We ran WC on KInHf2O6 in P4/mmm (at 7.5 GPa) and found that its calculated minimum direct band gap is 0.469 eV.
When NaLi5P2 in P3m1 (-2% biaxial strain in the (0001) plane) is calculated with GW (G0W0 from PBE), the calculated minimum direct band gap is 2.330 eV.
We ran PBEsol on alpha-GeTe in R3m (-1.2% uniaxial strain along [0001]) and found that its calculated minimum direct band gap is 0.476 eV.
When ZnSe ((001) in-plane biaxial strain of +3%, no out-of-plane cell relaxation) is calculated with GW (G0W0 from PBE), the calculated minimum direct band gap is 2.012 eV. Experimentally, unstrained ZnSe (F-43m) has a band gap of 2.6 eV (0 K).